| compound | case | functional | remark | result |
|---|---|---|---|---|
| Si(110) surface with all other sites capped by H | band of the bend of SiH bonded to three Si (4 modes per cell) at the reacting site before the step Si2H5* → SiH* + SiH4(g) (at two bonded surface atoms (Si-Si2H5 and Si-H)), 1.3 nm² cell | DFT (PBEsol) | - | intensity-weighted centroid of the harmonic frequencies 589 cm-1 |
| reaction H2O + Si(SiH3)3(SiH2OH) → SiH2(OH)2 + SiH(SiH3)3 in aqueous solution | undissociated molecules at 1 mol/L in pure water, no explicit solvent | ωB97M-V/SMD//B3LYP-D4 | checked against only a few measurements | reaction Gibbs energy Δ_rG at 25 °C -104.3 kJ/mol; electronic reaction energy -84.9 kJ/mol |
| the aqueous cleavage of the Si-Si bond of Si(SiH3)(OH)2-SiH3 (a cluster model of silicon) by two HF | 3 further explicit waters, etchant at 1 mol/L, its parts already together, an alternative to the lowest path found, associative path | DLPNO-CCSD(T)/CBS//B3LYP-D4 plus ωB97M-V/SMD solvation | this method missed its lab check | largest free energy barrier at 25 °C measured from the reactants or any preceding minimum 92.0 kJ/mol |
| amorphous In-Zn oxide (In:Zn = 1:1) | O atom (bonded to 3 In; 3.15 Å from the defect) at an O vacancy holding two H (charge 0; as two H on metals; the missing O was bonded to 4 In; nearest metals In at 2.1 Å, In at 2.1 Å, In at 2.3 Å, In at 2.5 Å and In at 3.5 Å) | DFT (r2SCAN) | such values missed their lab check; a learned potential made the glass; includes a lasting rearrangement of the glass | NQCC C_Q for ¹⁷O 3.16 MHz; electric field gradient asymmetry parameter 0.83 |